Compound & System & Functional & Remark & Result \\
\hline
O interstitial at the coincidence-site-lattice interface between IrAl(110) and Ta-terminated TaN(0001) with the WC structure & solute coverage 1 atom per 1.14 nm², 9:16 coincidence cell, 5.9° rotation, TaN strained -0.4% and -4.2% & RPBE & not checked against measurements; an idealized interface, with no sites tried inside the TaN & energy of the solute at its most stable segregation site minus that at an interstitial site in bulk IrAl -3.19 eV \\
interstitial C at the metastable form of the coincidence interface of IrAl(110) with O-terminated α-quartz SiO2(0001) & one solute atom per 1.27 nm², matched at 10:6 surface cells, rotated by 0°, SiO2 strained by 1.4% and -0.6% & r²SCAN & not checked against measurements; an idealized interface, with no sites tried inside the SiO2; the partner has distorted; the clean interface may be only metastable; the host has moments that may be an artifact & energy of the solute at its most stable segregation site minus that at an interstitial site in bulk IrAl -5.11 eV \\
N interstitial at the Σ3 (112)[1-10] symmetric tilt grain boundary in CsCl-type IrAl & most stable interstitial segregation site, A = 0.88 nm² per solute atom & r²SCAN & not checked against measurements & ΔE$_{seg}$ (bulk interstitial reference in IrAl, negative = segregation favored) -2.16 eV \\